CoCu7 intermetallic (space group #225) by DFT-r2SCAN (remark: not the ground state; doubtful) => lowest zone-center optical phonon frequency (negative if imaginary) 118.0 cm^-1
W2RuPt intermetallic (space group #139) by r²SCAN+SOC => electronic density of states near the Fermi level (within about 0.2 eV) 0.422 states/eV per atom, ⟨vF⟩ 6.857 10⁵ m/s
MgCdZn3S5 (magnesium cadmium zinc sulfide) (space group #160), +2% equibiaxial strain in (0001) by DFT-PBEsol => calculated smallest direct gap 1.708 eV
Ca2Cu3Sb (calcium copper antimonide) (space group #166) by DFT-HSE06 => calculated VBM–CBM gap 0.00 eV
CaMgTl2Br5Cl (space group #1) by DFT-HSE06 (remark: doubtful: it includes the strain energy of another functional's geometry) => ΔH_mix relative to CaMgTl2Cl6 (R-3) and CaMgTl2Br6 (R-3) 0.422 meV atom⁻¹
Sb2SnSe5 (space group P1), -2.4% biaxial strain in the (001) plane by r²SCAN+D3(BJ) => strain energy 2.490 meV atom⁻¹, average in-plane stress (tensile positive) -0.511 GPa
Mo3Se3S2Te (space group P1) by DFT-r2SCAN (remark: doubtful) => effective mass of electrons 0.73 m_e
Ge4S2SeTe (space group Cm), at 1 GPa by DFT-PBEsol => longest S–X distance (X = first-shell neighbor) 2.568 angstrom, volume strain εV -2.061 %
Hg2Sn2Bi3As (space group C2) by DFT-PBEsol => heat of formation 0.09 eV atom⁻¹
ε-Cu3Sn (space group #59), -2.4% equibiaxial strain in (010) by DFT-r2SCAN => longest Sn–X distance (X = first-shell neighbor) 2.829 angstrom, (010) out-of-plane strain 3.096 %
barium monoaluminate (space group #182), -1.5% uniaxial deformation along [0001] by DFT-HSE06 => a-axis lattice constant 5.226 angstrom, unit-cell parameter c 8.754 angstrom, density 4.094 g/cm^3, mean NN distance 1.900 angstrom, minimum distance from O to its nearest neighbors 1.727 angstrom, longest O–X distance (X = first-shell neighbor) 1.751 angstrom [observed: unstrained BaAl2O4 (P63): density 3.99 g/cm³; unstrained BaAl2O4 (hexagonal, P6322): a = 5.218 Å (subcell; superstructure doubles a, X-ray diffraction)]
cubic antiperovskite Mg3NSb by DFT-PBEsol => volume 16.3 Å³ per atom
Zn2PBr (space group I-42d) by RS-DDH => calculated VBM–CBM gap 2.98 eV
Pt3PdSi2 (platinum palladium silicide) (space group #8) by r²SCAN+rVV10 => heat of formation -0.72 eV atom⁻¹
PtCo2Pd intermetallic (space group #99) by PET-OMat-S (machine-learned potential) => G_VRH 82.04 GPa, Young's modulus (Voigt–Reuss–Hill average) 215.1 GPa, C11 337.9 GPa, C12 95.40 GPa, C13 148.3 GPa, C33 248.9 GPa
Al8AsN7 (space group #216) by optB86b-vdW (remark: doubtful: the gap is so narrow that the bands may be crossed or inverted) => calculated VBM–CBM gap 0.06 eV
RbH2I (space group Pmmn) by DFT-PBEsol => volume 33.1 Å³ per atom
CaPtSi2 (calcium platinum silicide) (space group #194) by SOGGA => heat of formation -0.80 eV atom⁻¹
In2BiSbSe4Te2 (space group #8) by rVV10 => heat of formation -0.34 eV atom⁻¹
Ba2Ag intermetallic (space group #139) by DFT-PBEsol => heat of formation -0.16 eV atom⁻¹
B2PAs (space group #115), P = 8 GPa by SOGGA11 => lowest zone-center optical phonon frequency (negative if imaginary) 231.4 cm^-1
In2AlSb3 (indium aluminum antimonide) (space group #8) by HSE12s => volume 25.8 Å³ per atom
Y3ScIr4 intermetallic (space group #123) by DFT-PBEsol (remark: doubtful) => bulk resistivity at room temperature 3.3 μΩ·cm
BaCaIr2N2 (barium calcium iridium nitride) (space group #115) by MS-PBEl => heat of formation -0.40 eV atom⁻¹